First-principles data

HgZn2S3 (Fdd2), (010) surface, 11.7 Å film by BEEF-vdW => calculated smallest direct gap 1.589 eV
ScHfN (P3m1), neutral Va_Hf defect, 27-site supercell, all Δμ = 0 relative to the elemental phases by PET-OMAD-S (machine-learned potential) => formation energy 3.08 eV